Simulation summary

r2SCAN+rVV10 predicts that a 2D sheet of Bi2SbGaTe6 [Cm] (1 layer) has a calculated minimum direct band gap of 0.901 eV.
GGA-PBEsol predicts that the (11-20) surface plane of CuTi [P-6m2] (8.1 Å film) has an average DOS within approximately ±0.2 eV of the Fermi level of 1.237 states/eV per atom.
GGA-PBE gives the (1 0 0) surface plane of Si2CGe [Pmn2_1] (6.5 Å film) a conduction band minimum below the vacuum level of 4.53 eV.
MACE-MPA-0 (machine-learned potential) predicts that the Vac_N^× defect (site 2 of 5) in Ga6N5As [P3m1] (36-atom cell, from the pure elements) has a defect formation energy of 1.85 eV.
RPBE gives monoclinic CuF2 [P21/c] an average DOS within approximately ±0.2 eV of the Fermi level of 0.685 states/eV per atom.
GGA-PBEsol predicts that O substituting for N (next to 4 Ga) in Ga2AlN2As [P3m1] (1 in 8) has a length of lattice vector a of 3.439 Å, a c lattice constant of 8.636 Å, an average nearest-neighbor distance at the 4-coordinate dopant site of 2.109 Å and a lattice volume change on a per-atom basis of 1.510 %.
DFT-LDA predicts that the (11-20) surface plane of Ag2F [P-3m1] (7.2 Å film) has a surface formation energy of 1.01 J/m2.
HSE06@PBE predicts that the (11-20) surface plane of AlGaO3 [R3c] (4.9 Å film) has a conduction band minimum below the vacuum level of 4.44 eV.
GGA-PBE predicts that a 2D sheet of W2MoS6 [Cm] (2 layers) has an electron band mass of 0.35 m_e.
vdW-DF-cx predicts that a sheet of PbBrI [R3m] (1 layer) has a calculated VBM–CBM gap of 2.74 eV.
HSE06+D3(BJ)-ATM gives ErCsS4 [P4/nbm] (remark: not the ground state) a maximum local spin moment of 2.994 μB.
r²SCAN gives Si substituting for Ge in YRh2Ge2 [I4/mmm] (25% Si) an average DOS within approximately ±0.4 eV of the Fermi level of 0.446 states/eV per atom.
r²SCAN gives a neutral Ge interstitial in GeSi9 [Cm] (30-atom cell, Ge-rich) a defect formation energy of 4.49 eV.
GGA-PBEsol gives the (1 1 0) surface plane of TiGeSi [F222] (8.4 Å film) an average DOS within approximately ±0.2 eV of the Fermi level of 0.582 states/eV per atom.
GGA-PBE gives the Ti_Hf defect in Zr2HfCN2 [I4mm] (1 in 5) an energy of substitution of 0.52 eV.
DFT-LDA gives GeSb2Se4 [R3m] a GH of 31.95 GPa, a Young's modulus (Voigt–Reuss–Hill average) of 78.70 GPa, an elastic stiffness constant C11 of 105.3 GPa, an elastic stiffness constant C12 of 28.84 GPa, an elastic stiffness constant C13 of 30.98 GPa and an elastic stiffness constant C33 of 61.25 GPa.